First-principles data

amorphous SiO2 surface bearing 4.1 OH groups per nm², reaction [C6H4N3]* + HfCl4 → Cl* + [C6H4N3]HfCl3 at a full inhibitor layer of benzotriazole (bound by benzotriazole + OH* → C6H4N3* + H2O; 2.1 per nm²), 1.45 nm² slab cell, gas phase at 10 Pa
functional: transition-state theory on HSE06-D3(BJ)//r2SCAN+rVV10
remark: not checked against measurements; an unconfirmed saddle; one patch of a glass that a learned potential made; the slab has a lower form; with estimated vibrations
log10 of the rate constant of the reaction from the adsorbed state in s⁻¹ (250 °C): -2.1

amorphous Si3N4 with 4.3 NH2 and 4.3 NH per nm², reaction [C5H7O2]* + HfCp2Cl2 → Cl* + [C5H7O2]Hf(C5H5)2Cl (HfCp2Cl2 = dichlorobis(cyclopentadienyl)hafnium) at a full inhibitor layer of acetylacetone (enol) (bound by Hacac + NH2* → C5H7O2* + NH3; 3.4 per nm²), less one molecule per cell,, 1.16 nm² cell, gas at 10 Pa
functional: transition-state theory on ωB97M-V//r2SCAN+rVV10
remark: not checked against measurements; a higher saddle may lie on the way; from a constrained structure, not a true saddle; its edge-sharing tetrahedra may be unusually reactive; one patch of a glass that a learned potential made; the slab has a lower form; with estimated vibrations
log10 of the rate constant of the reaction from the adsorbed state in s⁻¹ (250 °C): -24.3

amorphous Al2O3 surface bearing 7.2 OH groups per nm², reaction RuCpEt(CO)2 → Ru(C5H5)Et(CO)* + CO (RuCpEt(CO)2 = dicarbonyl(cyclopentadienyl)(ethyl)ruthenium), 1.11 nm² slab cell, gas phase at 10 Pa
functional: transition-state theory on optB88-vdW//r2SCAN+rVV10
remark: r2SCAN+rVV10 missed its lab check on sticking probabilities; includes a surface proton's move; one patch of a glass that a learned potential made; the slab has a lower form; with estimated vibrations
log10 of the rate constant of the reaction from the adsorbed state in s⁻¹ (250 °C): -5.9

amorphous HfO2 surface bearing 6.7 OH groups per nm², reaction MoCl5 → MoCl4* + Cl* at a full inhibitor layer of acetylacetone (enol) (bound by Hacac + OH* → C5H7O2* + H2O; 3.3 per nm²), less one molecule per cell,, 1.19 nm² slab cell, gas phase at 10 Pa
functional: transition-state theory on HSE06-D3(BJ)//r2SCAN+rVV10
remark: not checked against measurements; from a constrained structure, not a true saddle; its electronic state is in doubt; one patch of a glass that a learned potential made; the top may be a constrained point on the way into the layer; with estimated vibrations
log10 of the rate constant of the reaction from the adsorbed state in s⁻¹ (400 °C): 9.1